{"compound": "the reaction CH3OH* → CH2OH* + H* on Al-terminated Ni2Al3(10-11)", "method": "rev-vdW-DF2", "remark": "not checked against measurements", "ΔE_r (each adsorbed species calculated separately) [eV]": -0.50}
{"compound": "the reaction SiH2Cl2* → SiH2Cl* + Cl* on Si-terminated PtSi(011) (axes b < a < c) precovered with 5.1 F per nm²", "system": "1.58 nm² cell", "method": "r2SCAN+rVV10//rev-vdW-DF2", "remark": "the same calculation in rev-vdW-DF2 missed its lab check on clean surfaces' barriers; the surface itself rearranges; the layer rearranges into a higher form than its reference, and a lower one may exist", "reverse barrier height, E_b,rev, from products at infinite separation on the surface [eV]": 0.86}
{"compound": "hydroxylated α-cristobalite SiO2(101) (single silanols, 4.9 OH/nm²)", "system": "C atom (in C2H7NOSb; bonded to 3 H and N; C-N 1.47 Å) of the adsorbed product of the step O-Sb(NMe2)2* + H2O → O-Sb(NMe2)(OH)* + HNMe2 (earlier: Sb(NMe2)3 binds at O-H and loses NMe2 as HNMe2), coverage 0.61 × 10¹⁴ cm⁻²", "method": "r2SCAN ΔSCF on r2SCAN+rVV10 geometries", "remark": "not checked against measurements; the product may have lower forms; less sure, as electrons probably drifted into a level that the hole pulls down", "core-level C 1s binding-energy shift (relative to C bonded to 3 H and N in gaseous Sb(NMe2)3) [eV]": 0.97, "final-state (screening) part of the C 1s shift (relative to C bonded to 3 H and N in gaseous Sb(NMe2)3) [eV]": -0.40}
{"compound": "hydroxylated (-111) surface of monoclinic ZrO2 with 4.5 bridging OH groups per nm²", "system": "O atom (bonded to C and Si) of intact adsorbed Si(OEt)4, coverage 0.75 × 10¹⁴ cm⁻²", "method": "r2SCAN+rVV10", "remark": "a bond of the surface opens", "d(O–C) [angstrom]": 1.41, "d(O–Si) [angstrom]": 1.69, "height above the topmost non-hydrogen atom of the adsorbate-free surface [angstrom]": 2.6}
{"compound": "the gas-phase ligand exchange SiHCl(CH3)2 + Al(CH3)3 → SiH(CH3)3 + Al(CH3)2Cl", "method": "transition-state theory with Eckart tunneling on PW6B95-D3(BJ)//ωB97X-D3(BJ)", "remark": "not checked against measurements", "log10 of the high-pressure-limit rate constant (cm³ molecule⁻¹ s⁻¹) at 100 °C": -25.6, "log10 of the high-pressure-limit rate constant (cm³ molecule⁻¹ s⁻¹) at 200 °C": -23.4, "log10 of the high-pressure-limit rate constant (cm³ molecule⁻¹ s⁻¹) at 300 °C": -21.9, "log10 of the high-pressure-limit rate constant (cm³ molecule⁻¹ s⁻¹) at 400 °C": -20.9}
{"compound": "clean Ge(111)-(2×2) adatom reconstruction", "system": "reaction SnH4(g) → SnH3* + H* (dissociative adsorption; SnH3 goes to the Ge rest atom and H to the Ge adatom) at an adatom and the nearest rest atom (bare Ge and bare Ge), in-plane supercell area 1.66 nm²", "method": "r2SCAN+rVV10", "ZPE(TS) − ZPE(adsorbed state) [eV]": -0.02, "zero-point vibrational contribution to the energy of the activated complex, relative to the separated reactants [eV]": -0.01, "ΔE_ZPE of adsorption, prior to reaction [eV]": 0.02, "zero-point correction to ΔE_rxn, from the separated reactants to the product [eV]": 0.04}
{"compound": "a shorted capacitor of tetragonal (P4mm) PbZr0.5Ti0.5O3 (001) between VN(001) electrodes", "system": "17 cation planes thick, ending in (Zr,Ti)O2, ordered alloy, rock-salt VN strained to fit the film, abrupt single-domain model, planes counted from the interface that the polarization points away from", "method": "r2SCAN+rVV10", "remark": "not checked against measurements", "out-of-plane polar cation–anion displacement in cation layer 13 [angstrom]": 0.33, "out-of-plane polar cation–anion displacement in cation layer 14 [angstrom]": 0.44, "out-of-plane polar cation–anion displacement in cation layer 15 [angstrom]": 0.30, "out-of-plane polar cation–anion displacement in cation layer 16 [angstrom]": 0.43, "out-of-plane polar cation–anion displacement in cation layer 17 [angstrom]": 0.16}
{"compound": "the reaction Hf(CH3O)(MeCp)2(CH3)* → Hf(MeCp)2(CH3)* + CH3O* on Si-terminated HfSi(210) (axes b < c < a)", "method": "RPBE//rev-vdW-DF2", "remark": "DFT didn't follow the whole path", "transition-state energy referenced to the vapour-phase reactant [eV]": 0.74}
{"compound": "HfO2 on SiO2 (both amorphous)", "system": "O atom (bonded to 1 Si at 1.64 Å and 2 Hf at 2.26 to 2.33 Å; 2.6 Å from the defect's centre; 1.0 Å into the amorphous HfO2 from the interface) at interstitial H (charge -1; 1.5 Å into the amorphous SiO2 from the interface) in a stack", "method": "r2SCAN ΔSCF on HSE06 geometries", "remark": "atoms' shifts narrowly missed their lab check; one small model of the interface", "E_B(O 1s, with defect) − E_B(O 1s, same atom without defect) [eV]": -0.04}
{"compound": "Si(100)-(2×1) with one Si–NH2 and one Si–H on every dimer (same-side NH2 ordering along the row)", "system": "reaction N-H* + AlCl3 → N-AlCl2* + HCl (first ligand exchange), A_cell = 1.18 nm²", "method": "transition-state theory on rev-vdW-DF2//r2SCAN+rVV10", "remark": "r2SCAN+rVV10 missed its lab check on barriers; the products lie above the transition state; the saddle may be that of another motion", "log10 k for the surface reaction of the adsorbed reactant (k in s⁻¹, 100 °C)": 2.8, "log10 k for the surface reaction of the adsorbed reactant (k in s⁻¹, 200 °C)": 5.1, "log10 k for the surface reaction of the adsorbed reactant (k in s⁻¹, 300 °C)": 6.6, "log10 k for the surface reaction of the adsorbed reactant (k in s⁻¹, 400 °C)": 7.7}
{"compound": "clean wurtzite ZnO(10-10)", "system": "ordered monolayer of the phosphonic acid C11H25O3P (R-PO(OH)2 → RPO3H* + H*, R = undecyl, H* on a surface anion), 2.98 molecules/nm², 1 per cell", "method": "optB88-vdW on rev-vdW-DF2 geometries", "remark": "this kind of calculation missed its lab check; such changes were mostly too negative", "vacuum level shift ΔE_vac on coating, excluding band bending [eV]": -0.59}
{"compound": "aqueous cleavage of the Si-O bond of Si(OH)F2-OH by two HF", "system": "microsolvated by 3 additional H2O, c(preassociated etchant) = 1 mol/L, associative path", "method": "ωB97M-V/SMD//B3LYP-D4", "remark": "this method missed its lab check", "relative electronic energy of the pre-reactive complex (separated reactants set to zero) [kJ mol⁻¹]": -37.3, "electronic energy of the first saddle point (Si–F bond making with 2 H transfers) relative to the separated-reactant asymptote [kJ mol⁻¹]": -20.1, "electronic energy of INT1 (adduct) relative to the isolated reactants [kJ mol⁻¹]": -60.9, "electronic energy of TS2 (H transfer) relative to the separated reactants [kJ mol⁻¹]": -49.6, "INT2 (adduct) electronic energy relative to infinitely separated reactants [kJ mol⁻¹]": -62.6, "electronic energy change from the separated reactants to transition state 3 (Si-O bond dissociation) [kJ mol⁻¹]": -39.8}